Calculated properties

Compound; Space group; System; Functional; Remark; Result
rhombohedral BaPd2Au; R-3m; -; GGA-PBEsol; -; phonon-limited resistivity at 300 K 9.3 μΩ cm
cubic BaTaO3; Pm-3m; in the BaScO3 lattice; HSE03+SOC; -; computed band gap 0.00 eV
Sc6Al2O; Fm-3m; -; TM; doubtful: it includes the strain energy of another functional's geometry; energy of formation -0.92 eV/atom
Cd3HgTe4; R3m; -; HSE06 hybrid DFT; without LO-TO splitting; top optical phonon 155 cm-1
monoclinic FeRu3; C2/m; -; HSE06 hybrid DFT; not the ground state; computed band gap 0.00 eV
CrC; Fm-3m; +0.8% biaxial strain in the (110) plane; r2SCAN meta-GGA; without LO-TO splitting; top optical phonon 441 cm-1
trigonal V3WGa2C2; P3m1; -; r2SCAN meta-GGA; -; volume 12.1 Å³/atom
tetragonal RuRh4Ti5; P4/mmm; -; SevenNet-0 (machine-learned potential); doubtful: it relaxed to a cell whose proportions differ from the given one's by over 8%; lowest optical phonon at the zone centre (negative if imaginary) 31.43 cm⁻¹
tetragonal Rb3K2AgO2Te; P-4m2; -; r2SCAN meta-GGA; -; "highest zone-centre vibration of the computed cell 526.8 cm⁻¹; energy of mixing from Rb5AgO2Te and K5AgO2Te in the P4/mmm structure 6.963 meV/atom"
tetragonal WO3; P-421m; -0.75% (100) biaxial strain; r2SCAN meta-GGA; without LO-TO splitting; top optical phonon 1047 cm-1
orthorhombic HfTiSi; Ima2; -; r2SCAN meta-GGA; -; "density 8.261 g/cm³; mean distance to the nearest neighbour 2.643 Å; lattice constant a 5.054 Å; lattice constant b 6.375 Å; lattice constant c 6.350 Å; mean distance from the Ti site to its 15 nearest neighbours 3.078 Å"
rhombohedral HfSn3S6Se2; R-3m; -; PET-MAD-S 1.6 (machine-learned potential); -; bulk modulus 43 GPa